crystal	case	theory	remark	initial-state chemical shift of the In 1s binding energy from its mean in the defect-free film [eV]	initial-state ΔBE(In 1s) vs. the same atom without the defect [eV]
amorphous In-Ga-Zn oxide (In:Ga:Zn = 5:1:3)	In atom (bonded to 5 O; 3.83 Å from the defect) at an O vacancy (charge +2; the missing O was bonded to 1 Ga and 2 Zn; nearest metals Zn at 2.4 Å, Zn at 2.5 Å, Ga at 2.7 Å, In at 2.9 Å and Ga at 3.4 Å)	r2SCAN meta-GGA	not checked against measurements; a learned potential made the glass; without the cell's charged background, about 0.2 eV higher per unit of positive charge; with the core hole its sign may differ	-0.31	0.06
amorphous-phase InGaZnO4	In atom (with a share of the trapped electrons; neighbours O at 2.13, 2.15 and 2.18 Å; nearest metal Ga at 2.95 Å; 4.61 Å from the defect) at interstitial H (charge -1; as a hydroxyl; nearest metals Ga at 2.2 Å, Ga at 2.5 Å, Ga at 2.7 Å, Zn at 2.8 Å and In at 3.0 Å)	r2SCAN meta-GGA	not checked against measurements; a learned potential made the glass; metals trap two of the electrons, and in HSE06 such forms are almost never as stable as charge +1; includes a lasting rearrangement of the glass; without the cell's charged background, about 0.2 eV higher per unit of positive charge; with the core hole its sign may differ	0.19	0.54